[PET-OMAD-S (machine-learned potential)] Cu₂SiS₂Se (Imm2): formation energy = -0.43 eV per atom
[LDA] calcium orthosilicate (Fddd): formation energy = -3.46 eV per atom [expt.: Ca2SiO4 (β, P21/c): formation enthalpy -551.1 kcal/mol (298 K)]
[OFR2] CdIn₂GeSbAs₃ (Cm): formation energy = -0.16 eV per atom
[PET-OMat-S (machine-learned potential)] SnS2 (I4/mcm): formation energy = -0.19 eV per atom [expt.: SnS2 (berndtite, P-3m1): formation enthalpy -149.8 kJ/mol (298 K)]